With PET-OMAD-S (machine-learned potential), we obtain for TeSe2 in P43212, no. 96 a volume of 29.0 Å³/atom.
With PBE, we obtain for Cd4SeTe3 in Pmm2, no. 25 an energy relative to the Cm structure of -5.73 meV/atom.
With PBE, we obtain for Hf3ZrCN3 in Pmm2 (-3% biaxial strain in the (001) plane) a density of states within about 0.2 eV of the Fermi level of 0.264 states/eV per atom, an energy relative to the unstrained cell of 38.44 meV/atom and a mean in-plane stress, positive in tension of -17.96 GPa.
With PBE+D3(BJ), we obtain for CdHgAsF in P-6m2, no. 187 a volume of 23.3 Å³/atom.
Calculations on zinc blende SiSn with SCAN (remark: doubtful: it includes the strain energy of another functional's geometry) yield an energy relative to the P-3m1 structure of -32.03 meV/atom.
With r²SCAN, we obtain for MgZnGa4O8 in F-43m, no. 216 a computed band gap of 3.51 eV. As measured, Zn0.5Mg0.5Ga2O4 (alloy, spinel, Fd-3m) has an optical gap of 4.75 eV (single crystal, pseudo-direct, optical absorption).
Calculations on In3P2As in I-4m2, no. 119 with PET-OMat-S (machine-learned potential) yield an energy relative to the C222 order of 0.198 meV/atom.
Calculations on EuPbSeTe in R3m, no. 160 with SevenNet-0 (machine-learned potential) yield a bulk modulus of 39 GPa.
With LDA, we obtain for LiCuS2 in Pnnm, no. 58 an energy of formation of -0.66 eV/atom.
With PW91, we obtain for ScLuO3 in P3m1 (-3% uniaxial strain along [1-100], other dimensions held) a computed smallest direct gap of 4.067 eV.
Calculations on Cu3Ga3Sn2 in P4mm, no. 99 with PET-OMAD-S (machine-learned potential) (remark: without LO-TO splitting) yield a top optical phonon of 156 cm-1.
Calculations on Ti4V2CN in P-3m1, no. 164 with r²SCAN yield a lattice constant a of 2.935 Å, a lattice constant c of 13.98 Å, a density of 5.084 g/cm³ and a mean distance to the nearest neighbour of 2.271 Å.
With PBEsol, we obtain for BaSrZr2O6 in Amm2 (-0.5% biaxial strain in the (001) plane) a volume of 14.3 Å³/atom.
With PBE, we obtain for Pt2GeSi in Pmn21, no. 31 (-1.5% equibiaxial strain in (010)) a longest distance from Ge to its first shell of neighbours of 3.000 Å and a strain normal to the (010) plane of 1.828 %.
With PW91, we obtain for InF3 in Fm-3m, no. 225 (at the lattice parameters of BiF3) a density of states within about 0.2 eV of the Fermi level of 0.049 states/eV per atom.
Calculations on ZrTaTi2Si4 in Pmmm, no. 47 (at 4 GPa) with PBEsol yield a volume of 14.9 Å³/atom.